Simulation summary

GGA-PBE run on Ge₂S₂TeSe, 2D sheet (remark: doubtful) finished: workfunction = 4.97 eV